Computed values

4H-SiC, substitutional cobalt impurity at the carbon site, 4H structure, cobalt relaxes away from the quasi-cubic carbon site to resemble an interstitial next to a vacancy, net charge -1, ignoring scattering by free carriers, mean over all directions by HSE06 (partly with r2SCAN force constants) + T-matrix and Boltzmann transport (remark: the same calculation in r2SCAN missed its lab check on dopants that give free carriers; the defect's scattering is probably a little low; from a small supercell, whose images affect the defect strongly) → threshold defect concentration (lowering the lattice thermal conductivity at 300 K by 10%) 1.7e+18 cm⁻³, threshold defect concentration (lowering the lattice thermal conductivity at 300 K by 50%) 3.1e+19 cm⁻³
zinc blende InP (F-43m, No. 216), substitutional erbium impurity at the indium site, uncharged by r2SCAN + T-matrix and Boltzmann transport (remark: this method missed its lab check) → threshold defect concentration (lowering the lattice thermal conductivity at 300 K by 10%) 2e+18 cm⁻³, threshold defect concentration (lowering the lattice thermal conductivity at 300 K by 50%) 4.6e+19 cm⁻³
cubic BN (F-43m, No. 216), substitutional silicon impurity at the nitrogen site, defect charge -1, carrier-phonon scattering not included by r2SCAN + T-matrix and Boltzmann transport (remark: this method missed its lab check on dopants that give free carriers; the defect's scattering is probably a little low) → threshold defect concentration (lowering the lattice thermal conductivity at 300 K by 10%) 8.6e+18 cm⁻³, threshold defect concentration (lowering the lattice thermal conductivity at 300 K by 50%) 1.8e+20 cm⁻³
wurtzite AlN (P63mc, No. 186), zinc at an interstitial site, neutral defect, directionally averaged by HSE06 (partly with r2SCAN force constants) + T-matrix and Boltzmann transport (remark: the same calculation in r2SCAN missed its lab check) → threshold defect concentration (lowering the lattice thermal conductivity at 300 K by 10%) 2.6e+18 cm⁻³, threshold defect concentration (lowering the lattice thermal conductivity at 300 K by 50%) 3.8e+19 cm⁻³
cubic BAs (F-43m), Fe on B's site, charge +1, no free-carrier scattering by r2SCAN + T-matrix and Boltzmann transport (remark: this method missed its lab check on dopants that give free carriers) → threshold defect concentration (lowering the lattice thermal conductivity at 300 K by 10%) 5.2e+17 cm⁻³, threshold defect concentration (lowering the lattice thermal conductivity at 300 K by 50%) 5.9e+18 cm⁻³
cubic C (Fd-3m, No. 227), substitutional niobium atom, charge state +1, off-center Nb, free-carrier scattering neglected by PBEsol (partly with r2SCAN force constants) + T-matrix and Boltzmann transport (remark: the same calculation in r2SCAN missed its lab check on dopants that give free carriers; from a small supercell, whose images affect the defect strongly) → threshold defect concentration (lowering the lattice thermal conductivity at 300 K by 10%) 9.6e+17 cm⁻³, threshold defect concentration (lowering the lattice thermal conductivity at 300 K by 50%) 1.4e+19 cm⁻³
alpha-Ge, substitutional beryllium atom, defect charge -2, carrier-phonon scattering not included by HSE06 (partly with r2SCAN force constants) + T-matrix and Boltzmann transport (remark: the same calculation in r2SCAN missed its lab check on dopants that give free carriers; from a small supercell, whose images affect the defect strongly) → threshold defect concentration (lowering the lattice thermal conductivity at 300 K by 10%) 3.4e+19 cm⁻³, threshold defect concentration (lowering the lattice thermal conductivity at 300 K by 50%) 5.1e+20 cm⁻³
alpha-Al2O3 (R-3c), Li on Al's site, charge -2, no free-carrier scattering, averaged over directions by HSE06 (partly with r2SCAN force constants) + T-matrix and Boltzmann transport (remark: the same calculation in r2SCAN missed its lab check on dopants that give free carriers; the defect's scattering is probably a little low) → threshold defect concentration (lowering the lattice thermal conductivity at 300 K by 10%) 9.5e+19 cm⁻³